Calculated properties

* native oxide of tungsten, modeled as amorphous WO3 with 4.1 OH per nm², H2 adsorbed, supercell area of 1.46 nm²: optB88-vdW//r2SCAN+rVV10 (remark: not checked against measurements; one patch of a glass that a learned potential made) energy of molecular adsorption, with negative values meaning bound -0.11 eV
* amorphous SiO2 with 4.1 OH per 100 Å² of surface, RuO4 adsorbed on a full inhibitor layer of trimethoxy(propyl)silane (bound by Si(nPr)(OMe)3 + H* → SiC5H13O2* + CH4O; 2.8 per nm²), less one molecule per cell,, supercell area of 1.45 nm²: rev-vdW-DF2//r2SCAN+rVV10 (remark: not checked against measurements; one patch of a glass that a learned potential made; the slab has a lower form) energy of molecular adsorption, with negative values meaning bound -0.55 eV
* NH2/NH3-terminated AlN(0001), with NH2 on 3/4 and NH3 on 1/4 of the topmost Al atoms, dimethylbis(methylcyclopentadienyl)hafnium adsorbed, supercell area of 1.00 nm²: rev-vdW-DF2//r2SCAN+rVV10 (remark: not checked against measurements; the polar slab has an unscreened field) energy of molecular adsorption, with negative values meaning bound -0.65 eV
* amorphous Al2O3 with 7.2 OH per 100 Å² of surface, Mo(CO)6 adsorbed on a full inhibitor layer of trichloro(propyl)silane (bound by Si(nPr)Cl3 + H* → SiC3H7Cl2* + HCl; 2.7 per nm²), less one molecule per cell,, supercell area of 1.11 nm²: rev-vdW-DF2//r2SCAN+rVV10 (remark: not checked against measurements; one patch of a glass that a learned potential made; the slab has a lower form) energy of molecular adsorption, with negative values meaning bound -0.67 eV
* W (110), bare, bis(acetylacetonato)dioxomolybdenum adsorbed on a full inhibitor layer of aniline (bound by aniline → C6H6N* + ½ H2; 2.0 per nm²), less one molecule per cell,, supercell area of 1.48 nm²: rev-vdW-DF2//r2SCAN+rVV10 (remark: not checked against measurements) energy of molecular adsorption, with negative values meaning bound -5.28 eV
* amorphous Si3N4 surface with 4.3 NH2 nm⁻² and 4.3 NH nm⁻², (1-ethyl-1,4-cyclohexadiene)(ethylbenzene)ruthenium adsorbed on a full inhibitor layer of butanal (bound by butanal → C4H8O*; 0.9 per nm²), supercell area of 1.16 nm²: r2SCAN+rVV10 (remark: not checked against measurements; one patch of a glass that a learned potential made; the slab has a lower form) energy of molecular adsorption, with negative values meaning bound -1.05 eV
* bare TiN(100), tetrakis(dimethylamido)hafnium adsorbed on a full inhibitor layer of 3-hexyne (bound by hexyne → C6H9* + ½ H2; 2.8 per nm²), less one molecule per cell,, 1.78 nm² cell: r2SCAN+rVV10 (remark: not checked against measurements; its electronic state is in doubt) energy of molecular adsorption, with negative values meaning bound -1.05 eV
* Ru (0001), bare, (diisopropylamino)silane adsorbed, supercell area of 1.01 nm²: r2SCAN+rVV10 (remark: a lower, reacted state exists) energy of molecular adsorption, with negative values meaning bound -1.07 eV
* amorphous HfO2 with 6.7 OH per 100 Å² of surface, (cyclopentadienyl)tris(dimethylamido)hafnium adsorbed on a full inhibitor layer of ethanol (bound by EtOH + OH* → C2H5O* + H2O; 5.9 per nm²), less one molecule per cell,, supercell area of 1.19 nm²: optB88-vdW//r2SCAN+rVV10 (remark: not checked against measurements; one patch of a glass that a learned potential made) energy of molecular adsorption, with negative values meaning bound -1.20 eV
* Cu (111), bare, tetrakis(dimethylamido)hafnium adsorbed on a full inhibitor layer of butanethiol (bound by BuSH → C4H9S* + ½ H2; 6.1 per nm²), less one molecule per cell,, supercell area of 1.48 nm²: rev-vdW-DF2//r2SCAN+rVV10 (remark: not checked against measurements) energy of molecular adsorption, with negative values meaning bound -0.59 eV
* hydroxylated m-ZrO2(-111), bridging OH coverage 4.5 nm⁻², bis(ethylcyclopentadienyl)ruthenium adsorbed on a full inhibitor layer of aniline (bound by aniline + OH* → C6H6N* + H2O; 2.3 per nm²), supercell area of 1.33 nm²: HSE06-D3(BJ)//r2SCAN+rVV10 (remark: not checked against measurements) energy of molecular adsorption, with negative values meaning bound -1.12 eV
* Mo (110), bare, bis(ethylbenzene)molybdenum adsorbed on a full inhibitor layer of butylphosphonic acid (bound by BuPO3H2 → PC4H10O3* + ½ H2; 5.9 per nm²), less one molecule per cell,, supercell area of 1.54 nm²: rev-vdW-DF2//r2SCAN+rVV10 (remark: not checked against measurements; the reference layer relaxed to a lower form) energy of molecular adsorption, with negative values meaning bound -0.46 eV
* amorphous Ta2O5 with 4.7 OH per 100 Å² of surface, H2 adsorbed on a full inhibitor layer of aniline (bound by aniline + OH* → C6H6N* + H2O; 3.9 per nm²), supercell area of 1.27 nm²: r2SCAN+rVV10 (remark: this method missed its lab check on layers' densities and losses; one patch of a glass that a learned potential made; the slab has a lower form) energy of molecular adsorption, with negative values meaning bound -0.08 eV
* model native oxide of Mo: a-MoO3, 4.1 OH nm⁻², HfCl4 adsorbed on a full inhibitor layer of acetic acid (bound by AcOH + OH* → C2H3O2* + H2O; 4.1 per nm²), less one molecule per cell,, supercell area of 1.46 nm²: ωB97M-V//r2SCAN+rVV10 (remark: not checked against measurements; a better pose may have been missed; a structure isn't fully relaxed; one patch of a glass that a learned potential made; the reference layer relaxed to a lower form) energy of molecular adsorption, with negative values meaning bound -1.17 eV